At the GGA-PBEsol level, PtNiFe2B4 [No. 6] (1/1 superlattice) shows an average distance d_avg from Ni to the 7 nearest atoms of 2.135 Å and an average distance d_avg from Pt to the 7 nearest atoms of 2.241 Å.